First-principles data

| compound | space group | method | result |
|---|---|---|---|
| orthorhombic PbTl$_{2}$SiO$_{4}$ | Pmn2$_{1}$, no. 31 | r2SCAN+rVV10 shifted to the HSE06 gap | calculated absorption threshold measured from the band-gap energy 0.66 eV; photon energy at which the direct absorption coefficient reaches 10 μm⁻¹ 3.42 eV; α$_{dir}$(589 nm) 0.00 per μm; η$_{max}$ of an ideal 0.5 μm thick solar cell (direct transitions only) 3.6 % |
| cubic PuSrRb$_{2}$O$_{6}$ | Fm$\bar{3}$m, no. 225 | r2SCAN | energy above the ground-state hull 48 meV atom⁻¹; atomisation energy per atom 4.68 eV/atom; crystal density 5.71 g cm⁻³; formation energy per atom including spin-orbit coupling -2.404 eV/atom |
| orthorhombic TlSCN | Pbcm, no. 57 | r2SCAN | n(Tl 6s) per atom summed over filled states 1.9; centroid of the occupied Tl 6s PDOS (E$_{VBM}$ = 0) -3.91 eV; n(Tl 6p) per atom summed over filled states 0.6; centroid of the occupied Tl 6p PDOS (E$_{VBM}$ = 0) -3.88 eV; n(C 2p) per atom summed over filled states 2.1; centroid of the occupied C 2p PDOS (E$_{VBM}$ = 0) -4.56 eV |
| triclinic InHg$_{2}$RbF$_{8}$ | P$\bar{1}$, no. 2 | r2SCAN shifted to the HSE06 gap | refractive index at 589 nm for light polarized at 37° to a 1.55; refractive index at 589 nm in a direction 46° from the b axis 1.58; refractive index at 589 nm at 42° to the c axis 1.64 |